Computed values

Crystal, System, Theory, Remark, Core-level Ta 4f7/2 binding-energy shift (relative to the substrate's own line) [eV], Initial-state part of the Ta 4f7/2 shift (relative to the substrate's own line) [eV], Final-state (screening) part of the Ta 4f7/2 shift (relative to the substrate's own line) [eV]
"TaN(100) (cubic, clean, distorted)", "surface Ta atom (bonded to 5 N, and to Xe of the adsorbate; 0.7 Å below the adsorbate-free surface's top heavy atom) beside reacted XeF2 (split into Xe (on Ta) and 2 × F (on Ta)), coverage 0.65 per nm²", r²SCAN ΔSCF on r²SCAN+rVV10 geometries, "its lab check passed, but had no case like this; the thin slab distorts; the surface is metastable, as it has a lower form; the slab is probably too thin, so it may be 0.4 eV off; other products may be lower", -0.03, -0.10, 0.07